Simulation summary

Task: estimate the r²SCAN ΔSCF result for the Zn_Ga–Si_Ga center in zinc-blende GaAs (charge 0, atom: As with 1 Si at 2.37 Å, 2 Ga at 2.47 Å and 1 Zn at 2.48 Å, 2.4 Å from the defect) (remark: such values missed their lab check; one k-point can split like atoms by about 0.3 eV).
Answer: core-level As 3d binding-energy shift (relative to the perfect crystal) 0.10 eV, initial-state part of the As 3d shift (relative to the perfect crystal) 0.06 eV and final-state (screening) part of the As 3d shift (relative to the perfect crystal) 0.04 eV